Q: What does rev-vdW-DF2 give for TaPtSe2Te2 [P3m1]?
A: The lattice constant a is 3.744 Å, the lattice constant c is 12.29 Å, the density is 8.781 g/cm³ and the mean distance to the nearest neighbour is 2.641 Å.